Ca2YMg9 (space group R-3m)
functional: r²SCAN
remark: metallic, and in good metals electrons carry most of the heat
B/G: 1.62
longitudinal wave velocity: 5.74 km s⁻¹
S-wave velocity V_S: 3.34 km s⁻¹
average sound speed v_avg: 3.71 km s⁻¹
Debye temperature θ_D: 370 K
κ_ph,min: 0.78 W m-1 K-1

ScTi3Zn4 (space group P4/mmm)
functional: r²SCAN
remark: metallic, and in good metals electrons carry most of the heat
B/G: 1.95
longitudinal wave velocity: 5.50 km s⁻¹
S-wave velocity V_S: 3.04 km s⁻¹
average sound speed v_avg: 3.38 km s⁻¹
Debye temperature θ_D: 398 K
κ_ph,min: 1.0 W m-1 K-1

Ba2YS3 (space group C2/m)
functional: r2SCAN+rVV10
remark: metallic, and in good metals electrons carry most of the heat
B/G: 1.71
longitudinal wave velocity: 4.87 km s⁻¹
S-wave velocity V_S: 2.79 km s⁻¹
average sound speed v_avg: 3.10 km s⁻¹
Debye temperature θ_D: 305 K
κ_ph,min: 0.63 W m-1 K-1

BaCa2Zn6 (space group P6/mmm)
functional: r²SCAN
remark: metallic, and in good metals electrons carry most of the heat
B/G: 2.50
longitudinal wave velocity: 3.50 km s⁻¹
S-wave velocity V_S: 1.79 km s⁻¹
average sound speed v_avg: 2.00 km s⁻¹
Debye temperature θ_D: 207 K
κ_ph,min: 0.48 W m-1 K-1

La3Sb2Se (space group Immm)
functional: r2SCAN+rVV10
remark: metallic, and in good metals electrons carry most of the heat
B/G: 1.76
longitudinal wave velocity: 4.17 km s⁻¹
S-wave velocity V_S: 2.37 km s⁻¹
average sound speed v_avg: 2.64 km s⁻¹
Debye temperature θ_D: 246 K
κ_ph,min: 0.49 W m-1 K-1

MgIr2In2 (space group Immm)
functional: r²SCAN
remark: metallic, and in good metals electrons carry most of the heat
B/G: 2.39
longitudinal wave velocity: 4.32 km s⁻¹
S-wave velocity V_S: 2.24 km s⁻¹
average sound speed v_avg: 2.50 km s⁻¹
Debye temperature θ_D: 284 K
κ_ph,min: 0.71 W m-1 K-1

TeSe2 (space group P1)
functional: r2SCAN+rVV10
B/G: 2.01
longitudinal wave velocity: 2.47 km s⁻¹
S-wave velocity V_S: 1.35 km s⁻¹
average sound speed v_avg: 1.51 km s⁻¹
Debye temperature θ_D: 143 K
κ_ph,min: 0.29 W m-1 K-1

Y2Bi (space group P4/nmm)
functional: r2SCAN+rVV10
remark: metallic, and in good metals electrons carry most of the heat
B/G: 1.68
longitudinal wave velocity: 3.86 km s⁻¹
S-wave velocity V_S: 2.22 km s⁻¹
average sound speed v_avg: 2.47 km s⁻¹
Debye temperature θ_D: 238 K
κ_ph,min: 0.49 W m-1 K-1

CaAgP (space group P-62m)
functional: r²SCAN
B/G: 1.63
longitudinal wave velocity: 5.17 km s⁻¹
S-wave velocity V_S: 3.00 km s⁻¹
average sound speed v_avg: 3.33 km s⁻¹
Debye temperature θ_D: 366 K
κ_ph,min: 0.85 W m-1 K-1

YZr2 (space group Cmcm)
functional: r²SCAN
remark: metallic, and in good metals electrons carry most of the heat
B/G: 2.24
longitudinal wave velocity: 4.30 km s⁻¹
S-wave velocity V_S: 2.28 km s⁻¹
average sound speed v_avg: 2.54 km s⁻¹
Debye temperature θ_D: 255 K
κ_ph,min: 0.56 W m-1 K-1

Rh3PdSi2 (space group Pmc21)
functional: r²SCAN
remark: metallic, and in good metals electrons carry most of the heat
B/G: 3.75
longitudinal wave velocity: 5.54 km s⁻¹
S-wave velocity V_S: 2.46 km s⁻¹
average sound speed v_avg: 2.77 km s⁻¹
Debye temperature θ_D: 347 K
κ_ph,min: 1.0 W m-1 K-1

Ti3PdC2 (space group P63/mmc)
functional: r²SCAN
remark: metallic, and in good metals electrons carry most of the heat
B/G: 2.51
longitudinal wave velocity: 6.96 km s⁻¹
S-wave velocity V_S: 3.55 km s⁻¹
average sound speed v_avg: 3.98 km s⁻¹
Debye temperature θ_D: 515 K
κ_ph,min: 1.5 W m-1 K-1

Gd2Ni12P7 (space group P-6)
functional: r²SCAN
remark: metallic, and in good metals electrons carry most of the heat
B/G: 2.32
longitudinal wave velocity: 6.01 km s⁻¹
S-wave velocity V_S: 3.14 km s⁻¹
average sound speed v_avg: 3.52 km s⁻¹
Debye temperature θ_D: 454 K
κ_ph,min: 1.3 W m-1 K-1

C14H18Cl2N2O2 (space group P-1)
functional: r2SCAN+rVV10
B/G: 2.02
longitudinal wave velocity: 4.26 km s⁻¹
S-wave velocity V_S: 2.33 km s⁻¹
average sound speed v_avg: 2.59 km s⁻¹
Debye temperature θ_D: 370 K
κ_ph,min: 1.1 W m-1 K-1

In7AlAs8 (space group F-43m)
functional: r2SCAN+rVV10
B/G: 2.06
longitudinal wave velocity: 4.34 km s⁻¹
S-wave velocity V_S: 2.35 km s⁻¹
average sound speed v_avg: 2.63 km s⁻¹
Debye temperature θ_D: 260 K
κ_ph,min: 0.55 W m-1 K-1

Y3Rh7As4 (space group C2/m)
functional: r²SCAN
remark: metallic, and in good metals electrons carry most of the heat
B/G: 2.22
longitudinal wave velocity: 5.36 km s⁻¹
S-wave velocity V_S: 2.84 km s⁻¹
average sound speed v_avg: 3.18 km s⁻¹
Debye temperature θ_D: 369 K
κ_ph,min: 0.94 W m-1 K-1

Ca2ScPt4Si3 (space group P-4m2)
functional: r²SCAN
remark: metallic, and in good metals electrons carry most of the heat
B/G: 3.65
longitudinal wave velocity: 4.39 km s⁻¹
S-wave velocity V_S: 1.96 km s⁻¹
average sound speed v_avg: 2.22 km s⁻¹
Debye temperature θ_D: 250 K
κ_ph,min: 0.67 W m-1 K-1

Pd6GeAs2 (space group P-62m)
functional: r²SCAN
remark: metallic, and in good metals electrons carry most of the heat
B/G: 4.98
longitudinal wave velocity: 4.43 km s⁻¹
S-wave velocity V_S: 1.76 km s⁻¹
average sound speed v_avg: 2.00 km s⁻¹
Debye temperature θ_D: 239 K
κ_ph,min: 0.72 W m-1 K-1

MnRh6Cu (space group P4/mmm)
functional: r²SCAN
remark: metallic, and in good metals electrons carry most of the heat
B/G: 2.15
longitudinal wave velocity: 5.74 km s⁻¹
S-wave velocity V_S: 3.08 km s⁻¹
average sound speed v_avg: 3.44 km s⁻¹
Debye temperature θ_D: 430 K
κ_ph,min: 1.2 W m-1 K-1

Ca4Co3C5 (space group P-1)
functional: r²SCAN
B/G: 2.33
longitudinal wave velocity: 6.06 km s⁻¹
S-wave velocity V_S: 3.17 km s⁻¹
average sound speed v_avg: 3.54 km s⁻¹
Debye temperature θ_D: 420 K
κ_ph,min: 1.1 W m-1 K-1

Sc2Ni (space group Fd-3m)
functional: r²SCAN
remark: metallic, and in good metals electrons carry most of the heat
B/G: 2.91
longitudinal wave velocity: 5.41 km s⁻¹
S-wave velocity V_S: 2.63 km s⁻¹
average sound speed v_avg: 2.95 km s⁻¹
Debye temperature θ_D: 334 K
κ_ph,min: 0.86 W m-1 K-1
experiment: Debye temperature 352 K (fcc, calorimetric, extrapolated to 0 K)

CaPd4In3 (space group P4/mmm)
functional: r²SCAN
remark: metallic, and in good metals electrons carry most of the heat
B/G: 3.29
longitudinal wave velocity: 4.02 km s⁻¹
S-wave velocity V_S: 1.87 km s⁻¹
average sound speed v_avg: 2.10 km s⁻¹
Debye temperature θ_D: 238 K
κ_ph,min: 0.62 W m-1 K-1

Fe6ZnInN2 (space group R-3m)
functional: r²SCAN
remark: metallic, and in good metals electrons carry most of the heat
B/G: 2.24
longitudinal wave velocity: 5.72 km s⁻¹
S-wave velocity V_S: 3.02 km s⁻¹
average sound speed v_avg: 3.38 km s⁻¹
Debye temperature θ_D: 444 K
κ_ph,min: 1.3 W m-1 K-1

Sr2Rh5Ge4 (space group Fmmm)
functional: r²SCAN
remark: metallic, and in good metals electrons carry most of the heat
B/G: 2.13
longitudinal wave velocity: 4.88 km s⁻¹
S-wave velocity V_S: 2.62 km s⁻¹
average sound speed v_avg: 2.93 km s⁻¹
Debye temperature θ_D: 327 K
κ_ph,min: 0.79 W m-1 K-1

CsSF5 (space group P21/m)
functional: r²SCAN
B/G: 2.77
longitudinal wave velocity: 2.34 km s⁻¹
S-wave velocity V_S: 1.15 km s⁻¹
average sound speed v_avg: 1.30 km s⁻¹
Debye temperature θ_D: 145 K
κ_ph,min: 0.37 W m-1 K-1

ZrNb3 (space group Immm)
functional: r²SCAN
remark: metallic, and in good metals electrons carry most of the heat
B/G: 4.69
longitudinal wave velocity: 4.81 km s⁻¹
S-wave velocity V_S: 1.96 km s⁻¹
average sound speed v_avg: 2.22 km s⁻¹
Debye temperature θ_D: 247 K
κ_ph,min: 0.68 W m-1 K-1
experiment: Nb0.75Zr0.25 (alloy, bcc, Im-3m): Debye temperature 246 K (calorimetric)

KV(SO4)2 (space group R-3)
functional: r2SCAN+U
B/G: 1.03
longitudinal wave velocity: 4.57 km s⁻¹
S-wave velocity V_S: 2.97 km s⁻¹
average sound speed v_avg: 3.25 km s⁻¹
Debye temperature θ_D: 410 K
κ_ph,min: 1.0 W m-1 K-1

CaLaB12 (space group Fm-3m)
functional: r²SCAN
remark: metallic, and in good metals electrons carry most of the heat
B/G: 1.44
longitudinal wave velocity: 9.50 km s⁻¹
S-wave velocity V_S: 5.71 km s⁻¹
average sound speed v_avg: 6.31 km s⁻¹
Debye temperature θ_D: 868 K
κ_ph,min: 2.5 W m-1 K-1

Zr2TiC2 (space group C2/m)
functional: r²SCAN
remark: metallic, and in good metals electrons carry most of the heat
B/G: 1.45
longitudinal wave velocity: 7.59 km s⁻¹
S-wave velocity V_S: 4.55 km s⁻¹
average sound speed v_avg: 5.03 km s⁻¹
Debye temperature θ_D: 614 K
κ_ph,min: 1.6 W m-1 K-1

Pt2CuB2 (space group I4/mmm)
functional: r²SCAN
remark: metallic, and in good metals electrons carry most of the heat
B/G: 2.82
longitudinal wave velocity: 4.77 km s⁻¹
S-wave velocity V_S: 2.34 km s⁻¹
average sound speed v_avg: 2.63 km s⁻¹
Debye temperature θ_D: 347 K
κ_ph,min: 1.0 W m-1 K-1

Sc3PdZn8 (space group R3m)
functional: r²SCAN
remark: metallic, and in good metals electrons carry most of the heat
B/G: 1.72
longitudinal wave velocity: 5.13 km s⁻¹
S-wave velocity V_S: 2.93 km s⁻¹
average sound speed v_avg: 3.26 km s⁻¹
Debye temperature θ_D: 387 K
κ_ph,min: 0.97 W m-1 K-1

Ca2VO4 (space group P21/c)
functional: r2SCAN+U
B/G: 2.59
longitudinal wave velocity: 6.48 km s⁻¹
S-wave velocity V_S: 3.27 km s⁻¹
average sound speed v_avg: 3.67 km s⁻¹
Debye temperature θ_D: 462 K
κ_ph,min: 1.3 W m-1 K-1